Computed values

[DFT-PBEsol] C49 ZrSi2, Ge substituting for Si (Ge_Si) (next to 4 Si and 4 Zr), 12.5% Ge-doped (remark: doubtful: the k-mesh, or the interpolation on it, may be too coarse): electronic DOS in a window of about ±0.4 eV centered on the Fermi energy = 0.262 states/eV per atom
[DFT-PBEsol] InAlAsSb (R3m), S substituting for As, 1 in 7 (remark: doubtful): electronic DOS in a window of about ±0.4 eV centered on the Fermi energy = 0.140 states/eV per atom
[DFT-PBE] ZrTiN (Cmmm): electronic DOS in a window of about ±0.2 eV centered on the Fermi energy = 0.542 states/eV per atom
[DFT-PBE] CrSiTe3, neutral Cr-on-Si antisite (Cr_Si) in a sheet, pure-element reservoirs, 30-atom supercell: energy of formation = 1.2 eV
[DFT-PBEsol] Ga3Al2As2Sb3 (Cm), (010)-oriented surface, t_film = 8.4 Å: mean NN distance = 2.506 Å, vertical distance between the film's topmost and bottommost nuclei = 7.118 Å, shortest interatomic distance = 2.427 Å
[DFT-PBE] t-HfO2, (101)-oriented surface, t_film = 11.9 Å: surface energy per unit area = 1.1 J/m²
[DFT-PBE] monoclinic GaAlO3, (100)-oriented surface, t_film = 11.8 Å: EA = 3.9 eV
[r2SCAN+rVV10] Mo4SeTe7 (P3m1), Sb substituting for Te (site 3 of 7), 1 in 21: cell parameter a = 3.521 Å, unit-cell parameter c = 27.76 Å, average distance from the dopant site to its 3 nearest neighbors = 2.729 Å, ΔV/V (per-atom volumes) = -1.019 %